First-principles data

crystal & system & method & remark & mean ΔE over all O sites (reference: most stable form found), charge +1 [eV] & std. dev. of E over all O sites, charge state +1 [eV] \\
\hline
interstitial H in amorphous In-W oxide (In:W = 5:1) & 165-atom sample no. 2 & r2SCAN & a learned potential made the glass; not checked against measurements & 1.09 & 0.40 \\